Computed values

[r2SCAN+rVV10] TlBO2 in P21: magnetic moment = 0.0 Bohr magnetons per atom
[r2SCAN+rVV10] PdCl2 in C2/c: magnetic moment = 0.0 Bohr magnetons per atom
[r2SCANh] Li3BiO4 in P4_2/mnm: magnetic moment = 0.0 Bohr magnetons per atom
[r2SCAN+U] Cs2Fe2U3O13 in R-3m: magnetic moment = 0.0 Bohr magnetons per atom
[DFT-r2SCAN] MnAuSb in I-4m2: magnetic moment = 0.0 Bohr magnetons per atom
[DFT-r2SCAN] Th2IrGe4 in Amm2: magnetic moment = 0.0 Bohr magnetons per atom
[DFT-r2SCAN] ordered SrHf0.5Zr0.5O3 in C2/m: magnetic moment = 0.0 Bohr magnetons per atom
[DFT-PBE] Ti2AlB2 in P-6m2: magnetic moment = 0.0 Bohr magnetons per atom
[DFT-r2SCAN] BaMgZnBi2 in P3m1: magnetic moment = 0.0 Bohr magnetons per atom
[DFT-PBE] Y3Pt7Al2 in R-3m: magnetic moment = 0.0 Bohr magnetons per atom
[r2SCAN+rVV10] Hg2SnSe4 in I-42m: magnetic moment = 0.0 Bohr magnetons per atom
[optB86b-vdW] SnO in R3c: magnetic moment = 0.0 Bohr magnetons per atom
[DFT-r2SCAN] LaNb2VO6 in P1: magnetic moment = 0.0 Bohr magnetons per atom
[DFT-r2SCAN] KCuZnTe2 in I-4m2: magnetic moment = 0.0 Bohr magnetons per atom
[DFT-PBE] LiGdCl4 in I4_1/a: magnetic moment = 1.2 Bohr magnetons per atom
[r2SCAN0] BeSiO3 in Ama2: magnetic moment = 0.0 Bohr magnetons per atom